Calculated properties

- Ba4Mn2O11Ti2 (101) surface (space group P42/mmc): r2SCAN meta-GGA surface energy 0.98 J m-2